{"formula": "zirconium iron antimonide ZrFeSb", "sg": "P6_3mc", "case": "(11-20) surface plane, film thickness 6.5 Å", "xc": "DFT (PBEsol)", "mean nearest-neighbor separation [Å]": 2.566, "film thickness measured between the outermost atomic centers [Å]": 4.598, "shortest interatomic distance d_min [Å]": 2.525}
{"formula": "W5Al intermetallic", "sg": "C2/m", "xc": "DFT (PBEsol)", "mean atomic volume [Å³/atom]": 15.5}